First-principles data

substitutional W atom in the top layer of Mo(110)
functional: BEEF-vdW on rescaled rev-vdW-DF2 geometries
remark: the same calculation in rev-vdW-DF2 missed its lab check on pure metals
E_f(W_Mo) with respect to solid W and Mo: 0.20 eV
E_seg (vs. equivalent site 4.4 Å deep, negative when this site is preferred): 0.19 eV

single Pd_Si defect 0.5 Å beneath the Si-terminated t-MoSi2(112) surface
functional: r2SCAN+rVV10 on rescaled rev-vdW-DF2 geometries
remark: the same calculation in rev-vdW-DF2 missed its lab check on pure metals
E_f(Pd_Si) with respect to solid Pd and Si: -0.01 eV
E_seg (vs. equivalent site 4.4 Å deep, negative when this site is preferred): -2.45 eV

P in place of one Ru atom 3.0 Å below the Ru(10-10) surface
functional: r2SCAN+rVV10 on rescaled rev-vdW-DF2 geometries
remark: the same calculation in rev-vdW-DF2 missed its lab check on pure metals
formation energy of substitutional P at the Ru site relative to PH3(g) − 3/2 H2(g) and Ru(s): 0.66 eV
E_seg (vs. equivalent site 4.6 Å deep, negative when this site is preferred): 0.20 eV

Ag_Pd in Pd(100) (site depth 3.9 Å)
functional: rev-vdW-DF2
remark: this method missed its lab check on pure metals
E_f(Ag_Pd) with respect to solid Ag and Pd: -0.01 eV

one Sb-for-Si substitution 0.4 Å deep in NbSi2(10-12) with Si termination
functional: rev-vdW-DF2
remark: this method missed its lab check on pure metals
formation energy of substitutional Sb at the Si site relative to SbH3(g) − 3/2 H2(g) and Si(s): -2.17 eV
E_seg (vs. equivalent site 4.1 Å deep, negative when this site is preferred): -2.05 eV

Pt-substituted IrAl(110) (one Al replaced in the terminating Al/Ir plane)
functional: RPBE on rescaled rev-vdW-DF2 geometries
remark: the same calculation in rev-vdW-DF2 missed its lab check on pure metals
E_f(Pt_Al) with respect to solid Pt and Al: 2.04 eV
E_seg (vs. equivalent site 4.4 Å deep, negative when this site is preferred): -1.30 eV

Hf in place of one Ti atom 4.2 Å below the Al-terminated γ-TiAl(110) surface, indices of the four-atom cell
functional: RPBE on rescaled rev-vdW-DF2 geometries
remark: the same calculation in rev-vdW-DF2 missed its lab check on pure metals
E_f(Hf_Ti) with respect to solid Hf and Ti: 0.23 eV

C_Co defect 2.1 Å beneath the Al/Co-terminated (110) surface of CoAl, C relaxes off the site
functional: BEEF-vdW on rescaled rev-vdW-DF2 geometries
remark: the same calculation in rev-vdW-DF2 missed its lab check on pure metals
E_f(C_Co) referenced to CH4(g) − 2 H2(g) and to FM bulk Co: 3.87 eV
E_seg (vs. equivalent site 4.1 Å deep, negative when this site is preferred): -1.53 eV

Pd_Sc defect 0.2 Å beneath the Al/Sc-terminated (111) surface of Al3Sc
functional: BEEF-vdW on rescaled rev-vdW-DF2 geometries
remark: the same calculation in rev-vdW-DF2 missed its lab check on pure metals
E_f(Pd_Sc) with respect to solid Pd and Sc: 0.50 eV
E_seg (vs. equivalent site 4.9 Å deep, negative when this site is preferred): -0.74 eV

Pt_Si defect 4.4 Å beneath the Co/Si-terminated (100) surface of CoSi
functional: rev-vdW-DF2
remark: this method missed its lab check on pure metals; the clean slab may be magnetic
E_f(Pt_Si) with respect to solid Pt and Si: 2.12 eV

substitutional W at the Ru site 4.3 Å below the Al-terminated RuAl(100) surface
functional: rev-vdW-DF2
remark: this method missed its lab check on pure metals
E_f(W_Ru) with respect to solid W and Ru: 1.28 eV

Cl in place of one Si atom in the top plane of the Si-terminated C49-TiSi2(021) surface, axes a < c < b, Cl relaxes off the site
functional: BEEF-vdW on rescaled rev-vdW-DF2 geometries
remark: the same calculation in rev-vdW-DF2 missed its lab check on pure metals; the real surface would probably be partly covered by its own adatoms
substitution energy ΔE_sub (Cl source: HCl gas minus 0.5 H2, Si sink: solid Si): -1.40 eV
E_seg (vs. equivalent site 5.4 Å deep, negative when this site is preferred): -4.35 eV